| Formula | Case | Theory | Remark | Distance from the attacked Ga to the leaving O [Å] | Distance from the attacked Ga to the molecule's O [Å] | Distance from the molecule's O to the transferred H [Å] | Distance from the leaving O to the transferred H [Å] |
|---|---|---|---|---|---|---|---|
| amorphous Ga2O3 | reaction Ga-O + H2O → Ga-OH + H-O of one molecule with one Ga-O bond, at one 1.89 Å bond picked for a low transition state, with the attacked Ga bonded to 5 O, and the leaving O to 3 Ga at angles of 103° and 118° to the bond, at the transition state | r²SCAN+rVV10 | a learned potential made the glass | 3.24 | 1.88 | 1.19 | 1.19 |